Computed values

[PBE+D3] MgCdZn6O8 (Cm) (remark: doubtful: it includes the strain energy of another functional's geometry): energy of mixing from CdZn3O4 and MgZn3O4 in the Cm structure = 4.970 meV/atom